First-principles data

Crystal; Symmetry; Case; Functional; Remark; Result
Hf2Ti3CN4; R3m; -; rSCAN; -; DOS within ~0.4 eV of EF 0.327 states/eV per atom
ZnSnAs2; No. 115; Bi_Zn, 1 in 8; GGA-PBE; -; "length of lattice vector a 4.275 angstrom; length of lattice vector c 5.984 angstrom; ⟨dNN⟩ (dopant site, 4-fold coordination) 2.858 angstrom; per-atom volume change ΔV/V0 4.210 %"
CSi3; No. 160; B_Si (next to 1 C), 1 in 21; DFT-LDA; doubtful; DOS within ~0.4 eV of EF 0.188 states/eV per atom
Hf2ZrTiO8; No. 10; -; GGA-PBEsol; -; "length of lattice vector a 4.770 angstrom; unit cell dimension b 3.166 angstrom; length of lattice vector c 9.553 angstrom; theoretical density 7.185 g/cm3; nearest-neighbor distance averaged over all atoms 2.031 angstrom; ∠(a, c) of the conventional cell 90.22 °"